Computed values

* monoclinic HfSn3S5Se3 in Pm, No. 6, sheet, 1 layer: r2SCAN+rVV10+SOC formation enthalpy -0.74 eV per atom
* rhombohedral SrLaBiZrO6 in R3, No. 146: SevenNet-l3i5 (machine-learned potential) formation enthalpy -2.74 eV per atom
* orthorhombic Zr2Co2Sn in Cmmm, No. 65: r2SCAN+rVV10 formation enthalpy -0.36 eV per atom
* Sr12SiGe3O4 in Pm: MACE-MPA-0 (machine-learned potential) formation enthalpy -1.46 eV per atom
* monoclinic In5GaSe3S3 in Cm, No. 8: rev-vdW-DF2 (remark: doubtful: it includes the strain energy of another functional's geometry) formation enthalpy -0.56 eV per atom
* monoclinic Sc2Bi2Sb2Te9 in Cm, No. 8, sheet, 1 layer: r2SCAN+D3(BJ) formation enthalpy -0.55 eV per atom
* hexagonal CaLaRh4In2 in P-6m2, No. 187: DFT-HSE06 (remark: doubtful: it includes the strain energy of another functional's geometry) formation enthalpy -0.63 eV per atom
* tetragonal Sc3Pd2Cu in P4/mmm, No. 123: DFT-r2SCAN formation enthalpy -0.72 eV per atom
* orthorhombic W3TaMo2Al2 in Pmm2, No. 25: DFT-PBEsol formation enthalpy -0.16 eV per atom
* Zr2TaS6 in C2/m, sheet, 1 layer: TM (remark: doubtful: it includes the strain energy of another functional's geometry) formation enthalpy -1.41 eV per atom
* tetragonal Nb3Ge2 in P4/mbm, No. 127: optB88-vdW (remark: doubtful: it includes the strain energy of another functional's geometry) formation enthalpy -0.30 eV per atom
* Hf3SnSe8 in P2/m: r2SCAN+D3(BJ) formation enthalpy -1.23 eV per atom
* orthorhombic Hf2Ta4SiGe3 in Amm2, No. 38: AM05 (remark: doubtful: it includes the strain energy of another functional's geometry) formation enthalpy -0.56 eV per atom
* monoclinic V2IrTe6 in C2/m, No. 12: DFT-r2SCAN formation enthalpy -0.37 eV per atom
* cubic YbNi2Sn in Pm-3m, No. 221: TPSS (remark: doubtful: it includes the strain energy of another functional's geometry) formation enthalpy -0.26 eV per atom
* LaPtAuGa2 in P4/nmm: DFT-r2SCAN formation enthalpy -0.94 eV per atom
* HfZrTiSnS8 in P2/m: r2SCAN+D3(BJ) formation enthalpy -1.43 eV per atom
* tetragonal HfAgGe2 in P4/nmm, No. 129: r2SCAN+SOC (remark: doubtful: it includes the strain energy of another functional's geometry) formation enthalpy -0.28 eV per atom
* rhombohedral InGaSSe2 in R3m, No. 160, sheet, 1 layer: vdW-DF2 formation enthalpy -0.53 eV per atom
* beta-Mn-type Mo3Al2C: PET-OMat-S (machine-learned potential) formation enthalpy -0.19 eV per atom
* HfZrTi2C2N2 in C2/m: DFT-r2SCAN formation enthalpy -1.47 eV per atom
* tetragonal MgAg2GeS4 in I-4, No. 82: DFT-HSE06 formation enthalpy -0.65 eV per atom
* triclinic HfZrSe4I4 in P1, No. 1: PET-OMat-S+D3(BJ) (machine-learned potential) formation enthalpy -1.05 eV per atom
* orthorhombic MgScNi in Cmcm, No. 63: mBEEF (remark: doubtful: it includes the strain energy of another functional's geometry) formation enthalpy -0.35 eV per atom